DFT results

Task: estimate the hybrid DFT (HSE06) result for Ir$_{4}$NiAu (P4/mmm, tetragonal) (remark: without LO-TO splitting).
Answer: highest zone-center phonon 249 cm-1

Task: estimate the BEEF-vdW result for AgGaCl$_{4}$ (I$\bar{4}$, tetragonal) (remark: doubtful: it relaxed to a cell whose proportions differ from the given one's by over 8%).
Answer: theoretical band gap 3.33 eV

Q: What does PET-OMat-S (machine-learned potential) give for MgAl2B6 (P6/mmm)?
A: The volume is 8.8 Å³/atom.

Q: What does r2SCAN+SOC give for In3SeS (P2/m)?
A: The volume is 25.9 Å³/atom.

Task: estimate the PET-OMat-S (machine-learned potential) result for ordered Mg$_{0.5}$Zn$_{0.5}$SnSe$_{2}$ (P$\bar{4}$2m, tetragonal).
Answer: volume 31.6 Å³/atom

Q: What does r2SCAN+D3(BJ) give for Mg$_{2}$Al$_{2}$S$_{3}$Te$_{2}$ (P$\bar{3}$m1, trigonal)?
A: The electron effective mass is 0.34 m_e.

Q: What does DFT (r2SCAN) give for FeCo2AlC (P4/mmm)?
A: The volume is 10.5 Å³/atom.

Task: estimate the DFT (r2SCAN) result for Fr$_{2}$MnI$_{2}$Cl$_{4}$ (I4/mmm, tetragonal) (biaxial ε$_{∥}$ = -0.5%, (001) plane) (remark: doubtful: the gap is so narrow that the bands may be crossed or inverted).
Answer: theoretical band gap 0.11 eV

Task: estimate the DFT-PBEsol result for MnAl$_{2}$ (P4/mmm, tetragonal) (lattice parameters set to MnGa$_{2}$ values).
Answer: density of states within about 0.2 eV of the Fermi level 0.669 states/eV per atom, mean Fermi velocity 3.242 10⁵ m/s, spin polarisation near the Fermi level 12.36 % and largest spin moment on one atom 1.252 μB

Q: What does DFT-PBEsol give for Cu$_{2}$ZnSiS$_{4}$ (Pmn2$_{1}$, orthorhombic) (+2.25% uniaxial strain parallel to [001]) (remark: doubtful)?
A: The mean electronic relative permittivity is 7.742 and the long-wavelength refractive index (mean over directions) is 2.783.

Task: estimate the PET-OMat-S (machine-learned potential) result for Y$_{6}$AlCr$_{2}$N$_{3}$ (C2/m, monoclinic) (remark: not the ground state).
Answer: shear modulus (Hill average) 39.12 GPa, Young's modulus (Hill average) 99.43 GPa, highest zone-centre vibration of the computed cell 426.4 cm⁻¹, energy of mixing from Y2CrN and Y2AlN in the R-3m structure 1.279 meV/atom, Poisson's ratio (Hill average) 0.271 and longitudinal speed of sound in a polycrystal 5.045 km/s

Task: estimate the CHGNet 0.3.0 (machine-learned potential) result for FeCo$_{2}$Ga (Fm$\bar{3}$m, cubic) (-0.75% uniaxial strain parallel to [111]) (remark: without LO-TO splitting).
Answer: highest zone-center phonon 164 cm-1